Calculated properties

alpha-Al2O3, platinum in an interstitial position, spin-polarized, total moment 1 μB at charge state +1 and 0 μB at charge state 0 by DFT-r2SCAN (remark: such values missed their lab check) => ΔE_rel at q = +1, initial geometry q = 0 1.81 eV, ΔE_rel at q = 0, initial geometry q = +1 1.98 eV
reaction Ti(CH3CH(CH3)O)4* + H* → Ti(CH3CH(CH3)O)3* + CH3CH(CH3)OH* on Si-terminated C54-TiSi2(111) by harmonic transition-state theory on optB88-vdW//rev-vdW-DF2 (remark: the same calculation in rev-vdW-DF2 missed its lab check on barriers; the saddle is only one stage's, and another may be higher; DFT didn't follow the whole path) => log10(kf/s⁻¹) at 200 °C, per site at unit coverages -5.8, log10(kf/s⁻¹) at 300 °C, per site at unit coverages -2.5, log10(kf/s⁻¹) at 400 °C, per site at unit coverages -0.1
alpha-quartz SiO2 (space group P3_221), copper–tin complex (Cu_i–Sn_Si), charge 0, spin 1/2, about C1 symmetry, nucleus: O with 1 Si at 1.59 Å and 1 Sn at 1.97 Å, 1.97 Å from the atom with the most spin by DFT-HSE06 (remark: this charge is never the stable one) => ¹⁷O Fermi contact term -113 MHz, A_dip(¹⁷O) (A∥ = A_iso + 2A_dip) -23.5 MHz, ¹⁷O NQCC -4.34 MHz, η 0.79, Voronoi spin population of the atom 0.142 electrons, s contribution to the site's PAW-sphere spin magnetisation 0.013 electrons
substitutional Ca on the Mo site in freestanding 2H-MoS2 monolayer by r2SCAN+rVV10 with spin–orbit coupling (remark: such values missed their lab check) => trap level Et − Ev (1−/2−) 1.76 eV, trap depth Ec − Et (1−/2−) -0.03 eV, ε(-1/-2) − E_vac -4.37 eV
the third transition state in the aqueous cleavage of the Si-O bond of Si(OH)F2-OSiH3 (a cluster model of SiO2) by water, 2 further explicit waters, in pure water, associative path; at this point: Si-O breaks by B3LYP-D4/C-PCM => distance between the central Si and the leaving O 2.240 Å, magnitude of the unstable-mode frequency 132 1/cm
ScAl (space group Pm-3m), free-standing 0.84 nm thick (100) film, 5 atomic planes, top and bottom surfaces terminated by aluminum by RPBE on rescaled r2SCAN geometries (remark: not checked against measurements) => excess energy with respect to bulk at 0 K with metallic aluminum as the reference for surplus atoms 0.302 eV/atom, surface energy per nominal area at 0 K (excess atoms referenced to Al metal) 1.04 J m-2
GaMe3 adsorbed on bare GaSb(110), coverage 0.63 per nm², reacted: split into GaC2H6 (on Sb) and CH3 (on Ga), 1 Ga-C bond opened by RPBE-D3//r2SCAN+rVV10 (remark: the same calculation in r2SCAN+rVV10 missed its lab check; other products may be lower) => adsorption energy with surface reaction, referenced to the gas-phase molecule (exothermic negative) -1.00 eV
F-terminated 4H-SiC(000-1) (one F per surface C atom), etch step (*Si)3CF + HF(g) → (*Si)2CHF + *SiF (HF breaking the C-Si back bond), simulation cell of 0.98 nm² by HSE06-D3(BJ)//r2SCAN+rVV10 (remark: not checked against measurements; on the hexagonally stacked one of this polytype's two terraces; other bonds change too) => E(product) − E(separated reactants) 2.61 eV
non-crystalline In–Ga–Zn oxide with [In]:[Ga]:[Zn] = 3:2:1, O atom (bonded to 2 Ga and 2 Zn at 1.83 to 2.14 Å), non-defective cell, melt-quench realization 8 by DFT-r2SCAN (remark: such values missed their lab check; a learned potential made the glass) => ¹⁷O quadrupolar coupling constant C_Q 3.64 MHz, quadrupole asymmetry parameter η 0.76
non-crystalline In–Ga–Zn oxide with [In]:[Ga]:[Zn] = 2:1:1, Ga atom (bonded to 4 O; 3.16 Å from the defect) at interstitial H (charge -1; as H on metal; nearest metals In at 1.8 Å, Ga at 1.9 Å, Ga at 2.7 Å, Ga at 3.2 Å and In at 3.2 Å) by HSE06 on r2SCAN geometries (remark: such values missed their lab check; a learned potential made the glass; the structure isn't a minimum in HSE06; usually not the lowest form at this charge; includes a lasting rearrangement of the glass; the sign means little, as η is near 1) => ⁷¹Ga C_Q -15.8 MHz
monoclinic ZrO2 (space group P21/c), Pt on Zr's site, net spin 0 μB at charge 0 and 1 μB at charge -1 by HISS (remark: one charge is never the lowest (negative U); this method missed its lab check) => trap level Et − Ev (0/1−) 3.83 eV, trap depth Ec − Et (0/1−) 2.31 eV
the gas-phase protolysis SiH2(N(CH3)2)(OH) + H2O → SiH(N(CH3)2)(OH)2 + H2 by r2SCAN-D4//ωB97X-D3(BJ) => enthalpy change from reactants to products at 298 K -113.8 kJ/mol
In-Zn-O in the amorphous phase (In:Zn at. ratio 1:2), O atom (neighbours In at 2.10 Å (which has 5 O), In at 2.16 Å (5 O), In at 2.20 Å (5 O), In at 2.62 Å (6 O); 2.66 Å from the defect) at an O vacancy holding one H (charge +1; as H on metal; the missing O was bonded to 2 In and 2 Zn; nearest metals Zn at 2.0 Å, In at 2.1 Å, Zn at 2.1 Å, In at 2.5 Å and Zn at 2.9 Å) by LAK on r2SCAN geometries (remark: such values missed their lab check; a learned potential made the glass) => ¹⁷O quadrupolar coupling constant C_Q -1.53 MHz, quadrupole asymmetry parameter η 0.63
ZrSi2 (space group Cmcm), dissolved Mg, chemical potentials bounded by the elemental phases or spontaneous vacancy formation, competing compounds not considered by PBEsol on r2SCAN geometries (remark: not checked against measurements) => equilibrium interstitial diffusion activation energy Q in the Zr-rich limit, measured from its lowest-energy site 4.94 eV, equilibrium interstitial diffusion activation energy Q in the Si-rich limit, measured from its lowest-energy site 3.94 eV
Pt atom inserted into amorphous Si3N4, average of the lowest-energy sites of the cells by PBEsol on r2SCAN geometries (remark: not checked against measurements; a learned potential made the glass; the guest binds to a flaw of the glass in some cells) => trap level Et − Ev (2+/0) 0.54 eV
Zr in place of one Ir atom 0.6 Å below the Si-terminated IrSi(011) surface, axes b < a < c, Zr relaxes off the site by RPBE on rescaled rev-vdW-DF2 geometries (remark: the same calculation in rev-vdW-DF2 missed its lab check on pure metals) => energy to replace one iridium atom with zirconium using the elemental solids as reservoirs 0.09 eV
the gas-phase ion-pair formation e⁻ + NbPhF4 → NbF4⁻ + Ph⁺ + e⁻ by B2GP-PLYP-D3(BJ)//ωB97X-D3(BJ) (remark: not checked against measurements) => thermochemical threshold Eth(0 K) 9.55 eV
antipolar orthorhombic (Pbca) Hf0.5Zr0.5O2 with Sc on 12.5% of the cation sites and compensating vacancies on 3.12% of the O sites, clamped to the polar phase's (111) plane at -2% biaxial strain, in its own lowest orientation, one quasi-random Hf14Zr14Sc4O62 cell by r2SCAN+rVV10 (remark: not checked against measurements) => calculated VBM–CBM gap (counting any defect levels) 4.09 eV
GeH2Cl2 + H2 → GeH3Cl + HCl (gas-phase protonolysis) by CCSD(T)//ωB97X-D3(BJ) => enthalpy change from reactants to products at 298 K 55.2 kJ/mol
H-passivated Si(001)-2×1, band of the wag of SiH2 bonded to two Si (2 modes per cell) at the reacting site before the step H* + H* → H2(g) (with both atoms from the first of two neighbouring top atoms that aren't dimerised (SiH-H and SiH-H); each site atom also has an outer H), in-plane cell area of 2.4 nm² by r2SCAN+rVV10 (remark: not checked against measurements) => per-cell infrared absorption intensity for light polarized normal to the surface 0.0 km/mol
interstitial C near the interface of Al2O3 on 4H-SiC(0001), 0.6 Å into the amorphous Al2O3 from interface 2, the C face, (000-1), of 4H-SiC against Al2O3, bonded to 1 C + 1 O at charge +2, bonded to 1 Al + 1 C + 1 O at charge -4 by DFT-HSE06 (remark: one site in one model; a metastable level; this method missed its lab check) => optical charge-transition level from charge +2 to +1, relative to the 4H-SiC VBM 2.69 eV, ionic relaxation energy in charge state +1 after a vertical transition from charge state +2 1.90 eV, total mass-weighted displacement, +2/+1 2.2 amu^½ Å
SiH3SiH2 adsorbed on Si-terminated Mo3Si(110) precovered with 17.7 F per nm², in-plane cell area 1.35 nm² by rev-vdW-DF2 (remark: this method missed its lab check on clean surfaces; the surface itself rearranges; the layer rearranges into a higher form than its reference, and a lower one may exist; an adsorbed state may be short-lived; an adsorbate has partly split) => adsorption energy relative to that on the clean surface (positive = destabilized) 3.39 eV
reaction Ru(chd)(CO)3* → Ru(chd)(CO)2* + CO* on Al-terminated RuAl(100) precovered with 1.9 CH3CH(CH2)CH3 per nm², 1.61 nm² cell, chd: 1,3-cyclohexadiene by rev-vdW-DF2 (remark: DFT didn't follow the whole path) => TS Ru···C distance (bond cleavage) 2.85 Å, abs(ν_imag) at the TS, rigid slab 27 1/cm, total net Bader charge of the adsorbed species in the TS geometry -2.74 e, ZPE(TS) − ZPE(reactant state) -0.04 eV
OH-covered β-Ga2O3(010) (terminal hydroxyl density 5.8 nm⁻², bridging hydroxyl density 5.8 nm⁻²), intact adsorbed HCOOH, adsorption density 0.73 nm⁻² by r2SCAN on r2SCAN+rVV10 geometries (remark: partly dissociated, with a bond stretched by over 18%; at best metastable, as a reacted form is lower) => ΔE_vac (adsorbate-covered minus adsorbate-free surface) 0.03 eV